Compound & Space group & Theory & Result \\
\hline
Ti6TaFe5 & Immm & r²SCAN & μ$_{0M}$ 0.27 T; electron spin polarisation at ε$_F$ -28 % \\
Np1 O4 Pu1 & R-3m & r2SCAN+U & μ$_{0M}$ 1.02 T \\
Ga2 Ru1 Sc8 & C2/m & r²SCAN & μ$_{0M}$ 0.15 T; electron spin polarisation at ε$_F$ 43 % \\
Sr12Ga6Al & Im-3 & r²SCAN & μ$_{0M}$ 0.059 T; electron spin polarisation at ε$_F$ 49 % \\
Y4CoRh & C2/c & r²SCAN & μ$_{0M}$ 0.014 T; electron spin polarisation at ε$_F$ -8 % \\
F4 Li1 Ru1 & P2$_1$/c & r²SCAN & μ$_{0M}$ 0.17 T \\
As1 Mn1 Pd1 & P-62m & r²SCAN & μ$_{0M}$ 0.98 T; electron spin polarisation at ε$_F$ 75 % \\
K2LiPt2O6 & C2/m & r²SCAN & μ$_{0M}$ 0.077 T; electron spin polarisation at ε$_F$ -82 % \\
FeCo3Al2 & P4/mmm & r²SCAN & μ$_{0M}$ 0.89 T; electron spin polarisation at ε$_F$ 40 % \\
Cs2 Pa1 Sc2 Te6 & C2/m & r2SCAN+rVV10 & μ$_{0M}$ 0.027 T \\
Cu1 Mg2 O8 V2 & P2$_1$/c & r²SCAN & μ$_{0M}$ 0.081 T \\
Cr1 Ga2 Sc6 & P-62m & r²SCAN & μ$_{0M}$ 0.070 T; electron spin polarisation at ε$_F$ -59 % \\
Ag2 Bi1 F8 Sr1 & P-1 & r²SCAN & μ$_{0M}$ 0.064 T; electron spin polarisation at ε$_F$ -100 % \\
BiZnCrO5 & P21/c & r2SCAN+U & μ$_{0M}$ 0.11 T \\
MnPuF$_6$·3H$_2$O & Cc & r2SCAN+U & μ$_{0M}$ 0.62 T \\
Ga1 Y1 Zr1 & P4/nmm & r²SCAN & μ$_{0M}$ 0.021 T; electron spin polarisation at ε$_F$ 20 % \\